DFT results

[DFT-HSE06] low-density non-crystalline InGaZnO4 (mass density 5.24 g/cm³), O vacancy holding two H (charge +1; as two H on metals; the missing O was bonded to 2 Ga and 2 Zn; nearest metals Ga at 1.8 Å, Zn at 2.1 Å, Ga at 2.7 Å, Zn at 3.0 Å and Zn at 3.6 Å) (remark: not checked against measurements; a learned potential made the glass; the structure isn't a minimum in HSE06): energy of charge state q minus the mean energy of states q−1 and q+1 (q is never stable when positive) = 2.33 eV
[optB88-vdW//r2SCAN+rVV10] Ru (0001), bare, reaction Ru(dmpd)2 → C14H21Ru* + H* (by C-H scission; Ru(dmpd)2 = bis(2,4-dimethylpentadienyl)ruthenium) at a full inhibitor layer of aniline (bound by aniline → C6H6N* + ½ H2; 1.9 per nm²), less one molecule per cell,, A = 1.57 nm² per cell (remark: not checked against measurements): transition-state energy referenced to the reactants at infinite separation = -1.73 eV, activation barrier from the adsorbed state = 0.09 eV, transition-state energy difference between the inhibited and uninhibited surfaces (inhibited − uninhibited, each at its best site) = 0.88 eV, reaction energy with the products still adsorbed, referenced to the separated reactants = -2.46 eV